First-principles data

1. the aqueous equilibrium [Ge(OH)4] + C6H6O3 ⇌ [Ge(C6H5O3)(OH)3(H2O)], ligand, in any protonation state: maltolate: r2SCAN-D4/SMD//B3LYP-D4 with no outer waters (remark: not checked against measurements, and ωB97M-V/SMD's mean absolute error on binding constants is 9.3 log units) log Keq at 25 °C 0.2